Computed values

At the r2SCAN level, 1L Al₂Se₂Te (α-In₂Se₃ prototype, bottom→top Se-Al-Se-Al-Te) (the polar form is the one with its fourfold metal below, in the reversed form with its fourfold metal above, on the polar form's lattice) (remark: not checked against measurements) shows a valence-band maximum (VBM) vs. vacuum above the slab of -5.118 eV and a CBM vs. vacuum (top surface) of -2.722 eV.

At the r²SCAN+rVV10 level, a bilayer of H-WSeTe (Se-W-Te from the bottom) in AbA BcB stacking (sites lettered from the bottom, anions in capitals) (remark: not checked against measurements) shows a VBM at K relative to the vacuum level above of -4.190 eV, a share of the VBM partial charge density in layer 1 from the bottom of 100 %, a share of the VBM partial charge density in layer 2 from the bottom of 0.00 %, a CBM at K vs. vacuum (top surface) of -3.305 eV, a share of the CBM partial charge density in layer 1 from the bottom of 0.00 % and a share of the CBM partial charge density in layer 2 from the bottom of 100 %.

According to r²SCAN+rVV10, a bilayer of α-In2Se3-type In2Te3 (fourfold side down) in AbBcA CbBaC stacking (sites lettered from the bottom, anions in capitals) (remark: not checked against measurements; rough, as the gap is nearly or fully closed; a layer's own planes slip at some shifts, so it may keep its form only by symmetry) has a VB maximum at 0.29 of the Γ-to-M segment (upper vacuum level set to zero) of -5.792 eV, a share of the VBM partial charge density in layer 1 from the bottom of 0.00 %, a share of the VBM partial charge density in layer 2 from the bottom of 100 %, an energy of the conduction band bottom at M with the top-side vacuum level set to zero of -5.689 eV, a share of the CBM partial charge density in layer 1 from the bottom of 96 % and a share of the CBM partial charge density in layer 2 from the bottom of 4 %.

According to HSE06 on r²SCAN+rVV10 geometries, a 6-layer MoS₂ stack with AbA CaC AbA BcB CaC AbA stacking (sites lettered from the bottom, anions in capitals) (remark: not checked against measurements) has a valence band maximum at the Γ point with respect to the top-surface vacuum level of -5.836 eV, a share of the VBM partial charge density in layer 1 from the bottom of 0.00 %, a share of the VBM partial charge density in layer 2 from the bottom of 3 %, a share of the VBM partial charge density in layer 3 from the bottom of 12 %, a share of the VBM partial charge density in layer 4 from the bottom of 32 % and a share of the VBM partial charge density in layer 5 from the bottom of 40 %.

At the PBEsol level, an α-In₂Se₃-structured GaInSeTe₂ monolayer ordered Te-Ga-Se-In-Te from its bottom face (the polar form is the one with its fourfold metal below, in the reversed form with its fourfold metal above, on the polar form's lattice) (remark: not checked against measurements) shows a valence-band maximum (VBM) vs. vacuum above the slab of -4.861 eV and a CBM vs. vacuum (top surface) of -4.127 eV.

At the LDA level, antiparallel (AP) GaSe-type InS on ZrSe₂, stacked AbC BaaB from bottom to top (sites lettered from the bottom, anions in capitals, strained to a common lattice) (remark: not checked against measurements) shows a valence-band maximum (VBM) vs. vacuum above the slab of -5.880 eV and a CBM vs. vacuum (top surface) of -5.488 eV.

According to optB86b-vdW, a 6-layer stack of BN in Ab Bc Ca Bc Ab Bc stacking (sites lettered from the bottom, anions in capitals) (remark: not checked against measurements) has a valence-band maximum (VBM) vs. vacuum above the slab of -5.869 eV and a CBM vs. vacuum (top surface) of -1.758 eV.

At the LDA level, an antiparallel bilayer of GaSe-type AlS in AbbA CbbC stacking (sites lettered from the bottom, anions in capitals) (remark: not checked against measurements) shows a valence-band maximum (VBM) vs. vacuum above the slab of -6.181 eV and a CBM vs. vacuum (top surface) of -4.422 eV.

According to LDA, a bilayer of GaSe-type GaInSe2 (Se-In-Ga-Se from the bottom) on ZrSe2 in AbC BaaB stacking (sites lettered from the bottom, anions in capitals, strained to a common lattice) (remark: not checked against measurements) has a valence-band maximum (VBM) vs. vacuum above the slab of -5.559 eV and a CBM vs. vacuum (top surface) of -5.157 eV.

At the LDA level, a bilayer of MoSSe (S-Mo-Se from the bottom) on MoSSe (Se-Mo-S from the bottom) in AbA BcB stacking (under a vertical pressure of 8 GPa, sites lettered from the bottom, anions in capitals) (remark: not checked against measurements) shows a valence-band maximum (VBM) vs. vacuum above the slab of -4.300 eV and a CBM vs. vacuum (top surface) of -4.043 eV.

According to optB86b-vdW, a bilayer of GaSe-type Ga2SSe (Se-Ga-Ga-S from the bottom) on GaS in AbbA CbbC stacking (sites lettered from the bottom, anions in capitals, strained to a common lattice) (remark: not checked against measurements) has a valence-band maximum (VBM) vs. vacuum above the slab of -6.155 eV and a CBM vs. vacuum (top surface) of -4.344 eV.

According to r²SCAN+rVV10, monolayer GaSe-type AlSe on a polar monolayer of CuInP2Se6 (√3×√3 on 1×1 cells, rotated by 30°, the polar layer strained to fit, the polar layer's dipole away from GaSe-type AlSe, which lies on its side without the Cu) (remark: not checked against measurements) has a valence band maximum relative to the vacuum above (at 0.57 of the way from Γ to M in the supercell's folded zone) of -5.982 eV, a share of the VBM partial charge density in layer 1 from the bottom of 14 %, a share of the VBM partial charge density in layer 2 from the bottom of 86 %, a lowest conduction band energy (at Γ of the folded supercell zone) minus the top vacuum energy of -4.683 eV, a share of the CBM partial charge density in layer 1 from the bottom of 98 % and a share of the CBM partial charge density in layer 2 from the bottom of 2 %.

At the r²SCAN+rVV10 level, a bilayer of WSiGeN4 (N-Si-N-W-N-Ge-N from the bottom) on WSiGeN4 (N-Ge-N-W-N-Si-N from the bottom) in AbBcBbA BaAcAaB stacking (sites lettered from the bottom, anions in capitals) (remark: not checked against measurements) shows a valence band maximum at the Γ point with respect to the top-surface vacuum level of -5.511 eV, a share of the VBM partial charge density in layer 1 from the bottom of 50 %, a share of the VBM partial charge density in layer 2 from the bottom of 50 %, a CBM at K vs. vacuum (top surface) of -3.750 eV, a share of the CBM partial charge density in layer 1 from the bottom of 50 % and a share of the CBM partial charge density in layer 2 from the bottom of 50 %.

At the LDA level, an antiparallel CdCl₂/HfSe₂ heterobilayer with AbC AcB stacking (CdCl₂ on top) (sites lettered from the bottom, anions in capitals, strained to a common lattice) (remark: not checked against measurements) shows a valence-band maximum (VBM) vs. vacuum above the slab of -5.548 eV and a CBM vs. vacuum (top surface) of -5.166 eV.

At the PBEsol level, monolayer α-In₂Se₃-type In₂SeTe₂ whose planes run Se, In, Te, In, Te from the bottom (the polar form is the one with its fourfold metal below, in the reversed form with its fourfold metal above, on the polar form's lattice) (remark: not checked against measurements) shows a valence-band maximum (VBM) vs. vacuum above the slab of -4.568 eV and a CBM vs. vacuum (top surface) of -3.924 eV.

At the HSE06 on r²SCAN+rVV10 geometries level, a bilayer of GaSe-type GaInS2 (S-In-Ga-S from the bottom) on ZrS2 in AbC BaaB stacking (sites lettered from the bottom, anions in capitals, strained to a common lattice) (remark: not checked against measurements) shows a highest valence-band energy minus the top-side vacuum energy, at 0.24 of the way from the Γ point to the K point of -6.578 eV, a share of the VBM partial charge density in layer 1 from the bottom of 24 %, a share of the VBM partial charge density in layer 2 from the bottom of 76 %, an energy of the conduction band bottom at M with the top-side vacuum level set to zero of -4.670 eV, a share of the CBM partial charge density in layer 1 from the bottom of 99 % and a share of the CBM partial charge density in layer 2 from the bottom of 1 %.

According to LDA, a CuInP₂S₆-type AgScP₂Se₆ monolayer (relaxed from a polar start, dipole pointing up) (remark: not checked against measurements; it has no polar well) has a valence-band maximum (VBM) vs. vacuum above the slab of -5.745 eV and a CBM vs. vacuum (top surface) of -4.278 eV.

According to PBEsol, 1L Al₂S₂Se (α-In₂Se₃ prototype, bottom→top S-Al-S-Al-Se) (relaxed from a polar start, fourfold metal below and sixfold above) (remark: not checked against measurements) has a valence-band maximum (VBM) vs. vacuum above the slab of -6.197 eV and a CBM vs. vacuum (top surface) of -5.177 eV.

According to rev-vdW-DF2, the parallel AbC AbbA stacking of a GaSe-prototype AlSe layer on a ZrS₂ layer (sites lettered from the bottom, anions in capitals, strained to a common lattice) (remark: not checked against measurements) has a valence-band maximum (VBM) vs. vacuum above the slab of -6.023 eV and a CBM vs. vacuum (top surface) of -5.327 eV.

According to optB86b-vdW, a bilayer of HfSSe (S-Hf-Se from the bottom) in AbC AbC stacking (sites lettered from the bottom, anions in capitals) (remark: not checked against measurements) has a valence-band maximum (VBM) vs. vacuum above the slab of -5.844 eV and a CBM vs. vacuum (top surface) of -5.212 eV.

At the optB86b-vdW level, the AbC AbC-stacked SnSSe/SnSe₂ heterobilayer with SnSSe on top, ordered Se-Sn-S from the bottom (sites lettered from the bottom, anions in capitals, strained to a common lattice) (remark: not checked against measurements) shows a valence-band maximum (VBM) vs. vacuum above the slab of -6.335 eV and a CBM vs. vacuum (top surface) of -5.735 eV.

At the HSE06 on r²SCAN+rVV10 geometries level, an antiparallel bilayer of H-WTe2 on GaS in AbbA BaB stacking (sites lettered from the bottom, anions in capitals, strained to a common lattice) (remark: not checked against measurements) shows a VBM at K relative to the vacuum level above of -5.027 eV, a share of the VBM partial charge density in layer 1 from the bottom of 0.00 %, a share of the VBM partial charge density in layer 2 from the bottom of 100 %, a CBM at K vs. vacuum (top surface) of -3.612 eV, a share of the CBM partial charge density in layer 1 from the bottom of 0.00 % and a share of the CBM partial charge density in layer 2 from the bottom of 100 %.

At the rev-vdW-DF2 with spin-orbit coupling level, a bilayer of ZrSSe (S-Zr-Se from the bottom) on ZrSSe (Se-Zr-S from the bottom) in AcB CbA stacking (sites lettered from the bottom, anions in capitals) (remark: not checked against measurements) shows a valence band maximum at the Γ point with respect to the top-surface vacuum level of -5.872 eV, a share of the VBM partial charge density in layer 1 from the bottom of 50 %, a share of the VBM partial charge density in layer 2 from the bottom of 50 %, an energy of the conduction band bottom at M with the top-side vacuum level set to zero of -5.534 eV, a share of the CBM partial charge density in layer 1 from the bottom of 50 % and a share of the CBM partial charge density in layer 2 from the bottom of 50 %.

According to optB86b-vdW, a bilayer of SnSSe (Se-Sn-S from the bottom) on SnSSe (S-Sn-Se from the bottom) in AbC AcB stacking (sites lettered from the bottom, anions in capitals) (remark: not checked against measurements) has a valence-band maximum (VBM) vs. vacuum above the slab of -6.388 eV and a CBM vs. vacuum (top surface) of -5.675 eV.